First-principles data

Crystal  Space group  Theory  Result
K3Au5Tl  Imma, orthorhombic  r2SCAN  computed band gap with spin-orbit coupling 0.00 eV
TaCoNiGa  F-43m  r2SCAN  electrons per atom (filled shells, Ta 5d) 4.1; band centre from the Fermi level (filled shells, Ta 5d) -3.45 eV; electrons per atom (filled shells, Co 3d) 7.8; band centre from the Fermi level (filled shells, Co 3d) -2.75 eV; electrons per atom (filled shells, Ni 3d) 8.8; band centre from the Fermi level (filled shells, Ni 3d) -2.69 eV
Ca2Pd6BAs  Pmmn, orthorhombic  r2SCAN  mean Bader basin volume (Ca) 13.6 Å³; mean Bader basin volume (Pd) 20.5 Å³; mean Bader basin volume (B) 6.2 Å³; mean Bader basin volume (As) 19.5 Å³
CrNi2Pt  I-4m2, tetragonal  r2SCAN  interband ε2 (0.5 eV) 147; interband ε2 (0.75 eV) 80; interband ε2 (1 eV) 45; interband ε2 (1.25 eV) 39; interband ε2 (1.5 eV) 35; interband ε2 (2 eV) 29
Rb2NaAgCl5  Cmc21, orthorhombic  r2SCAN+rVV10  formation energy -1.67 eV per atom
V3Co4Ga  P4/mmm, tetragonal  r2SCAN  mean Bader basin volume (V) 9.8 Å³; mean Bader basin volume (Co) 13.3 Å³; mean Bader basin volume (Ga) 12.4 Å³
YZr5Ru6  Cmmm, orthorhombic  r2SCAN  plasma frequency 4.71 eV; rms Fermi velocity 7.75 ×10⁵ m/s; resistivity times mean free path 17.7 ×10⁻¹⁶ Ω m²; lowest plasma frequency 4.63 eV; highest plasma frequency 4.82 eV; resistivity times mean free path along best axis 17.1 ×10⁻¹⁶ Ω m²
Ca2AlSn2  C2/m, monoclinic  r2SCAN  mean interband ε2 from 800 to 2500 nm 23
NaLiTiS3  P21/m, monoclinic  HSE06  computed least direct gap 1.84 eV; computed band gap with spin-orbit coupling 1.70 eV
Cs3LiCe2Se6  C2/m, monoclinic  r2SCAN+rVV10  mean Bader basin volume (Cs) 37.4 Å³; mean Bader basin volume (Li) 4.6 Å³; mean Bader basin volume (Ce) 19.7 Å³; mean Bader basin volume (Se) 39.1 Å³
BaCa2Bi2  P-3m1, trigonal  r2SCAN+rVV10  computed band gap 1.40 eV
SrAuZn2In  Imm2, orthorhombic  r2SCAN  plasma frequency 5.82 eV; rms Fermi velocity 7.75 ×10⁵ m/s; resistivity times mean free path 12.0 ×10⁻¹⁶ Ω m²; lowest plasma frequency 5.29 eV; highest plasma frequency 6.11 eV; resistivity times mean free path along best axis 10.3 ×10⁻¹⁶ Ω m²